Calculated properties

With PET-OMAD-S+D3(BJ) (machine-learned potential), we obtain for ordered Cd0.5Zn0.5F2 in Cmmm (uniaxially strained by -3% along [100]) a mean atomic volume of 13 Å3/atom.

Calculations on Al2Ga2AsP3 in Fmm2 (uniaxially strained by +2% along [010]) with SevenNet-l3i5 (machine-learned potential) yield a mean atomic volume of 22 Å3/atom.